First-principles data

crystal	space group	system	lab value	theory	remark	result
O2 Rb5 Rh1 Se1	P4/mmm	-	-	DFT (LDA)	-	maximum site-projected spin moment 1.283 μB
Np1 O4 Se4 Th3	I4mm	-	-	DFT-r2SCAN	-	maximum site-projected spin moment 3.195 μB
Mn2Ta2O7	C2/m	(010) surface, 8.9 Å film	-	r2SCAN+rVV10	not the ground state	maximum site-projected spin moment 4.327 μB
double perovskite Ca$_2$ScOsO$_6$	-	-	-	N12	not the ground state	maximum site-projected spin moment 1.923 μB
MoF5	C2/c	neutral F vacancy (site 2 of 3), 36-atom cell	-	r2SCAN+rVV10	doubtful	maximum site-projected spin moment 1.052 μB
Br2 Cl4 K2 Mn1	I4/mmm	-	-	PBEsol+U+SOC	-	maximum site-projected spin moment 3.557 μB; maximum absolute site-resolved orbital moment m$_{orb}$ 0.003 μB
wolframite-type FeVO4	P2/c	(001) surface, 9.5 Å film	-	TASK	not the ground state	maximum site-projected spin moment 4.163 μB
Bi2 Na1 O6 Ru1 (001) surface	P2$_1$/c	t$_{film}$ = 16.0 Å	-	DFT-PBEsol	not the ground state	maximum site-projected spin moment 1.424 μB
cotunnite-type europium(II) chloride (010) surface	-	t$_{film}$ = 4.4 Å	-	HSE03	-	maximum site-projected spin moment 6.931 μB
Cl6 Mg1 Mn2	C2/m	$\mathrm{V_{Cl}}^{×}$ defect (next to 2 Mg and 1 Mn), 36 atoms per supercell	-	r2SCAN+rVV10	not the ground state	maximum site-projected spin moment 4.561 μB
magnesium hexafluorostannate	R$\bar{3}$	$\mathrm{Sb_{Sn}}$ defect, substituted fraction x = 1/4	-	DFT-PBEsol	doubtful: differences from other cells or methods may come from unequal k-meshes, smearings or other settings	maximum site-projected spin moment 0.229 μB
SrCuCo2F8	Cmmm	(010) surface, 7.2 Å film	-	DFT-r2SCAN	-	maximum site-projected spin moment 2.748 μB
As1 Cs1 H2	Cm	$\mathrm{V_{As}}^{×}$ defect, 48 atoms per supercell	-	DFT-HSE06	-	maximum site-projected spin moment 0.016 μB
VCrGe2O8	Imm2	-	-	optB88-vdW+U	-	maximum site-projected spin moment 2.842 μB
BaCoSeSO8	Cm	-	-	DFT-PBEsol	-	maximum site-projected spin moment 2.563 μB
uranium dioxide	Fm$\bar{3}$m	-	ordered moment 1.8 μB (for U, neutron diffraction)	DFT-PBEsol	-	maximum site-projected spin moment 1.960 μB